According to LAK ΔSCF on r2SCAN geometries, an O atom (neighbours In at 2.06 Å (which has 6 O), In at 2.18 Å (6 O), In at 2.24 Å (6 O), In at 2.48 Å (5 O); 2.58 Å from the defect) at an O vacancy holding one H (charge +1; as H on metal; the missing O was bonded to 2 In and 1 Ga; nearest metals Ga at 1.9 Å, In at 2.1 Å, In at 2.7 Å, In at 3.3 Å and In at 3.5 Å) in amorphous oxide of In and Ga in the atomic ratio 2:1 (remark: not checked against measurements; a learned potential made the glass; without the cell's charged background, about 0.2 eV higher per unit of positive charge) has an oxygen 1s core-level binding energy minus its mean value in the film without defects of 0.15 eV.
At the HSE06 ΔSCF level, an O atom (bonded to 1 H at 0.98 Å, 1 Ga at 2.11 Å, 1 In at 2.24 Å and 1 Hf at 2.33 Å; bonded to the added H; 1.9 Å into the amorphous In3GaZn2O8 from the interface) at N on O's site with added H (charge +5; spin moment 1 μB; 1.8 Å into the amorphous In3GaZn2O8 from the interface) in a stack of amorphous HfO2 on amorphous In3GaZn2O8 (remark: atoms' shifts narrowly missed their lab check; one small model of the interface; the mean of any spin-split line; includes a wider rearrangement of the stack; atoms move off their sites) shows a change in the same atom's O 1s binding energy on introducing the defect of 2.52 eV.